YPdZn (Pnma), (001) surface, ending in Y over Pd by r²SCAN => surface energy γ 1.49 J/m^2
CoCO3 (R-3c), (10-14) surface, O termination above CoCO by r2SCAN+U => surface energy γ 0.57 J/m^2
CuTb3SiSe7 (P63), phosphorus atom occupying a silicon lattice site by r2SCAN with HSE06 band edges => number of unpaired electrons per defect of charge +1 0.00, number of unpaired electrons per defect of charge 0 1, number of unpaired electrons per defect of charge -1 0.00
ScGaO3 (C2/c), (110) surface, ending in O over Sc, from the bulk band edges by r²SCAN => E_vac − E_CBM 2.85 eV
InAu2Dy2 (P4/mbm), (100) surface, Au termination above Dy by r²SCAN => electron work function 3.92 eV
SrCu2S2 (Pnma), (100) surface, ending in Cu over Cu and S, from the bulk band edges by r²SCAN => E_vac − E_CBM 3.62 eV
Ta4Ag2O11 (R-3c), tantalum-on-silver antisite by HSE06 => ε(4+/3+) − Ev 3.40 eV, Ec − ε(4+/3+) 0.73 eV, ε(3+/2+) − Ev 4.07 eV, Ec − ε(3+/2+) 0.06 eV
GeAs2Te4 (R-3m), neutral missing tellurium atom, Te-rich growth conditions, 6c site at fractional coordinates (0, 0, 0.13) by r2SCAN+rVV10 => ΔM_net 0.0 μB